formula, space group, system, theory, remark, result
fourth transition state in the aqueous cleavage of the Si-N bond of Si(NH2)2F-NHSiH3 (a cluster model of silicon nitride) by water (helped by NH4⁺), -, "3 further explicit waters, etchant at 1 mol/L, associative path; at this point: H transfer", ωB97M-V/SMD//B3LYP-D4, -, Si(central)–N(leaving) Wiberg index 0.79; intrinsic atomic orbital (IAO) charge on the Si center 1.83 e; IAO charge on the leaving N -1.18 e
pristine Ru(0001), -, "ethanethiol adsorbed, A = 1.01 nm², P = 10 Pa", transition-state theory on optB88-vdW//r2SCAN+rVV10, not checked against measurements, "log10 of the equilibrium fractional coverage by the intact molecule at 250 °C, ignoring reactions 0.0"
clean (001) surface of germanium with 2×1 periodicity, -, "reaction AsH3(g) → AsH2* + H* (dissociative adsorption; AsH2 goes to the Ge atom and H to the Sn atom) at the two atoms of one dimer (bare Ge and bare Sn), lateral cell area of 2.56 nm²", transition-state theory on r2SCAN+rVV10, this method missed its lab check on barriers, "log10 of the number of barrier crossings per second per free site from the gas at 1 Torr, 300 °C 1.8; log10 of the number of barrier crossings per second per free site from the gas at 1 Torr, 400 °C 1.8; log10 of the number of barrier crossings per second per free site from the gas at 1 Torr, 500 °C 1.9; log10(k/s⁻¹) from the adsorbed state at 300 °C 5.2; log10(k/s⁻¹) from the adsorbed state at 400 °C 6.2; log10(k/s⁻¹) from the adsorbed state at 500 °C 7.1"
reactant complex of the gas-phase reaction CoCp(CO) + Si(CH3)(OSiH3)3 → Co(Si(OSiH3)3)(CH3)Cp(CO), -, triplet; second reactant: a molecular model of a methyl; surface modeled: a low-k organosilicate, ωB97X-D3(BJ), -, "entropy with respect to the infinitely separated reactants (298 K, 1 bar) -177.4 J/(mol K); Co···O separation in the additional bonding contact between the reactants 2.28 Å; Mayer bond order of the additional Co–O bond between the two reactants 0.14; net Hirshfeld charge on the first reactant moiety -0.09 e; sum of atomic spin populations over the first reactant 1.94"
zb-AlN:La with La on 25% of cation sites, -, "stress-free, Al36La12N48 SQS supercell, one configuration", HSE06 on r2SCAN+rVV10 geometries, not checked against measurements, "VBO vs. wurtzite phase, anion-site alignment -0.12 eV; ΔCBM vs. wurtzite, anion alignment -0.26 eV"
one ruthenium atom on an unsupported GaSe monolayer with one selenium vacancy on the upper side, -, -, HSE06+rVV10 on r2SCAN+rVV10 geometries, "not checked against measurements; the highest hop lies on one face, not in the crossing; assumes that the spin changes freely; leaving the opening costs more", "out-of-plane migration barrier through the layer, starting at the deepest site 5.22 eV"
bcc W(100) under a thin melt-quenched Ta layer, -, "30×10¹⁴ atoms/cm² in the layer, 2-sample average, 161 Å² lateral cell", DFT-r2SCAN, "not checked against measurements; a learned potential made the layer; the bare face reconstructs in this cell; so thin a layer can crystallize, which makes the result depend on the cell; the samples are probably one ordered structure", share of surface-reflected electrons that conserve k∥ 1; share of reflected electrons that change band 0.33
NiSi, Pnma, "Sn on Si's site, rich limits set by the pure elements or spontaneous vacancies, ignoring other compounds", optB86b-vdW on r2SCAN geometries, not checked against measurements, "defect formation energy of dissolved Sn, Ni-rich chemical potentials, bulk Sn reference 0.26 eV; defect formation energy of dissolved Sn, Si-rich chemical potentials, bulk Sn reference 1.24 eV"
H-covered (0001) face of 4H-SiC, -, "neutral S atom on C's site, lateral cell area of 0.98 nm²", r2SCAN+rVV10, this method missed its lab check, "6th-to-2nd-layer segregation energy, negative when segregation is favoured -0.67 eV; segregation energy from the sixth to the fourth atomic layer, negative if favourable -0.20 eV"
gas-phase reaction Al(MeCp)I2 → AlHI2 + cyclo[C(CH2)CHCHCHCH], -, -, transition-state theory on CCSD(T)//PBE0-D3(BJ) with Lindemann falloff, "the same calculation in ωB97M-V missed its lab check on main-group rates; a bond opens before this saddle, over an unknown barrier", "log k upper limit (base 10, k in s⁻¹) at 300 °C and 100 Pa N2 -6.3"
Pd5B2, "C2/c, no. 15", "structure optimized with r2SCAN, axes chosen so that a > c > b", PBEsol + Boltzmann transport with a constant relaxation time, the same calculation in r2SCAN missed its lab check on Hall coefficients for a constant mean free path; a component's sign depends on the scattering that is assumed, directional mean of the ordinary Hall coefficient for ωcτ ≪ 1 at 295 K (RH < 0 for electrons) 1.31 ×10⁻¹⁰ m³/C
aqueous hydrolysis of the Si-N bond of SiF3-N(SiH3)2 (Si3N4 cluster model) assisted by F⁻, -, "3 additional explicit H₂O, etchant at 1 mol L⁻¹, associative reaction path", r2SCAN-D4/SMD//B3LYP-D4, this method missed its lab check; ωB97M-V's Si-N barriers are far below those from measured etch rates, "Gibbs free energy barrier at 25 °C (largest rise from the reactants or any preceding minimum, including off-path minima) 57.1 kJ mol⁻¹; log10 k (Eyring, per bond, k in s⁻¹, 25 °C, 1 M etchant) 2.8"
adsorbed CF4 on β-Si3N4(0001) with surface densities of 6.0 nm⁻² OH and 6.0 nm⁻² NH, -, "adsorbed without dissociation, 0.67/nm²", r2SCAN+rVV10, "the surface is metastable, as it has a lower form", net Bader charge of the adsorbate -0.01 e; E_vac(after adsorption) − E_vac(before adsorption) -0.08 eV
PbTiO3 crystallized in a perovskite lattice, -, "Amm2 phase, (001) film biaxially strained by +2%, pseudocubic setting with a ≤ b", DFT (LDA), the same calculation in PBEsol on the r2SCAN+rVV10 structure missed its lab check, optical dielectric constant along the a axis 7.28; ε∞ along b 7.28; ε^∞_cc 7.73
the gas-phase reaction CuCl(PH3) → CuCl + PH3, -, -, a collision-limit estimate on ωB97M-V//PBE0-D3(BJ), not checked against measurements, "upper-bound log10 k(p→∞) at 200 °C, with k in s⁻¹ -0.3; upper-bound log10 k(p→∞) at 300 °C, with k in s⁻¹ 2.8; upper-bound log10 k(p→∞) at 400 °C, with k in s⁻¹ 4.9"
a regular Si-N bond near the interface of nitrided SiO2 on Si(001), -, "1.5 Å into the amorphous SiO2 from interface 1, total charge 0, reaction: Si-N + H2 → Si-H + H-N", DFT-HSE06, one path at one site in one model; may include a change elsewhere in the stack; not checked against measurements, apparent activation energy relative to the separated neutral site and gas-phase H2 2.41 eV; energy change from the isolated neutral site and gaseous H2 to the final state 0.50 eV
gas-phase dissociative attachment (e + CF3CN → CN + CF3⁻), -, parent molecule: trifluoroacetonitrile, ωB97M-V//ωB97X-D3(BJ), not checked against measurements, thermodynamic threshold energy at 0 K 3.27 eV
gas-phase dissociative electron attachment e⁻ + AlMe3(NMe3) → AlMe2(NMe3) + CH3⁻, -, -, r2SCAN-D4//ωB97X-D3(BJ), not checked against measurements, thermodynamic threshold energy at 0 K 3.52 eV
CH2CCHCH* + O* → CH2CCHC* + OH* step on the (111) surface of Ir, -, -, rev-vdW-DF2, this method missed its lab check, ΔE‡ from the separately adsorbed reactants 1.35 eV
self-adatom on the (110) surface of face-centered cubic copper, -, "extended 160-site supercell, bulk-truncated surface", RPBE, not checked against measurements, E_form vs. bulk 0.22 eV
HCl adsorbed on bare Pt(111), -, "coverage 0.94 per nm², reacted: split into Cl (on Pt) and H (on Pt), 1 Cl-H bond opened", RPBE, the same calculation in r2SCAN+rVV10 missed its lab check; other products may be lower, reactive adsorption energy E_ads vs. gas-phase adsorbate (more negative = stronger binding) -0.42 eV
"HfO2 (polar orthorhombic, No. 29) doped with Gd and Ta on 6.25% and 6.25% of the cation sites respectively", -, "stress-free, Hf28Gd2Ta2O64 SQS supercell, one configuration", DFT-HSE06, -, "direction-averaged clamped-strain static permittivity 21.8; static dielectric tensor component ε11 at fixed strain, with 1 along the long axis a 19.1; constant-strain static dielectric constant, b-axis component 23.9; low-frequency dielectric constant along [001], the polar axis, at constant strain 22.4"
wurtzite CoO(0001) with 5.7 bridging OH per nm² (a model of cobalt's native oxide), -, "reaction MoCl5 → MoCl4* + Cl* at a full inhibitor layer of aniline (bound by aniline + OH* → C6H6N* + H2O; 3.6 per nm²), 1.40 nm² cell, gas at 10 Pa", transition-state theory on rev-vdW-DF2//r2SCAN+rVV10, "not checked against measurements; from a constrained structure, not a true saddle; its electronic state is in doubt; other bonds change too; the rate leaves out the wait in a deeper state, so may be far too fast; the top may be a constrained point on the way into the layer; this method nearly closes the oxide's gap; with estimated vibrations", log10 of the back-reaction rate constant in s⁻¹ at 400 °C 3.3
amorphous In-Ga-Zn oxide (In:Ga:Zn = 4:1:1), -, "Zn atom (neighbours O at 1.92, 1.95, 2.15 and 2.24 Å; H at 1.91 Å; nearest metal In at 2.76 Å; 1.9 Å from the defect) at an O vacancy holding one H (charge +1; as H on metal; the missing O was bonded to 3 In and 1 Zn; nearest metals Zn at 1.9 Å, In at 2.1 Å, In at 2.2 Å, In at 2.4 Å and In at 3.6 Å)", HSE06 ΔSCF on r2SCAN geometries, "not checked against measurements; a learned potential made the glass; without the cell's charged background, about 0.2 eV higher per unit of positive charge", ΔBE(Zn 2p) relative to the Zn mean in the defect-free film 0.67 eV
the reaction Al(iPr-amd)Cl2* → Al(iPr-amd)Cl* + Cl* on Al/Ni-terminated NiAl(110), -, "iPr-amd: N,N'-diisopropylacetamidinate", harmonic transition-state theory on RPBE//rev-vdW-DF2, "the reactant is unbound in this method, so this means little", "log10(k1/s⁻¹), forward step, T = 200 °C 12.0; log10(k1/s⁻¹), forward step, T = 300 °C 12.2; log10(k1/s⁻¹), forward step, T = 400 °C 12.3"
amorphous HfO2 with 6.7 OH per nm², -, "reaction PH3 → PH2* + H* (with the H going to the surface's O), 1.19 nm² cell", optB88-vdW//r2SCAN+rVV10, not checked against measurements; one patch of a glass that a learned potential made; other bonds change too, "energy change from isolated reactants to adsorbed products, surface annealed 0.11 eV"
isolated neutral He–Ga atom pair, -, putative electronic ground state, scalar-relativistic r2SCAN, -, energy separation of the two lowest-lying electronic configurations found at an internuclear distance of 0.2 Å 0.85 eV; energy separation of the two lowest-lying electronic configurations found at an internuclear distance of 0.25 Å 0.72 eV; energy separation of the two lowest-lying electronic configurations found at an internuclear distance of 0.3 Å 0.67 eV; energy separation of the two lowest-lying electronic configurations found at an internuclear distance of 0.35 Å 0.64 eV; energy separation of the two lowest-lying electronic configurations found at an internuclear distance of 0.4 Å 0.58 eV; energy separation of the two lowest-lying electronic configurations found at an internuclear distance of 0.45 Å 0.46 eV
"aqueous conversion of [InCl(OH)(H2O)4]⁺ (octahedral, singlet) to [InCl(OH)(H2O)5]⁺ (pentagonal bipyramidal, singlet)", -, balanced with H2O(l), ωB97M-V/SMD//B3LYP-D4 with 12 explicit outer waters and a learned potential's vibrations, not checked against measurements; unsure by about 10 kJ/mol, ΔG⦵ at 25 °C 36.0 kJ mol⁻¹
the gas-phase reaction GaMe3(NH3) → GaMe3 + NH3, -, -, a collision-limit estimate on ωB97M(2)//PBE0-D3(BJ), not checked against measurements, "upper-bound log10 k(p→∞) at 200 °C, with k in s⁻¹ 10.0; upper-bound log10 k(p→∞) at 300 °C, with k in s⁻¹ 11.2; upper-bound log10 k(p→∞) at 400 °C, with k in s⁻¹ 12.0"
"benzotriazole adsorbed on TiN(111), with a full layer of O in the places of the next N", -, "coverage 1.08 per nm², intact", r2SCAN+rVV10, an idealized termination; a bond of the surface opens, "surface preparation energy (distortion to the adsorption geometry) 1.59 eV; adsorbate strain energy (distortion/interaction analysis) 0.10 eV; adsorbate-slab interaction energy, excluding deformation energies -2.55 eV; ΔEc,nl on adsorption (nonlocal dispersion term) -0.44 eV"
anosovite-type tantalum(V) nitride, -, "F interstitial (F_i), with the chemical potential of fluorine at -3.83 eV with respect to the elemental reference phase", r2SCAN with HSE06 band edges, a lower state may be missing; not checked against measurements, formation energy in the +2 charge state with the Fermi level at the valence band maximum -0.10 eV; formation energy in the -1 charge state with the Fermi level at the valence band maximum 3.04 eV
amorphous In-Ga oxide (In:Ga = 2:1), -, "Ga atom (bonded to 5 O at 1.92 to 1.97 Å), defect-free, quenched sample 1", HSE06 on r2SCAN geometries, such values missed their lab check; a learned potential made the glass, nuclear quadrupole coupling constant C_Q of ⁷¹Ga 21.9 MHz